Formula & Space group & Case & Theory & Remark & ¹⁴N Fermi contact hyperfine constant [MHz] & Axial part b of the ¹⁴N hyperfine interaction (A∥ = a_iso + 2b) [MHz] \\
\hline
wurtzite AlN & P63mc & complex formed by carbon incorporated on the nitrogen sublattice and lithium incorporated on the aluminum sublattice, charge 0, spin 1/2, about Cs symmetry, nucleus: N with 1 C at 1.55 Å and 3 Al at 1.87 to 2.04 Å, 1.55 Å from the atom with the most spin & r2SCAN on HSE06 geometries & this charge is never the stable one; in a test radical the isotropic part was over 25% off the all-electron value & 5.92 & 4.71 \\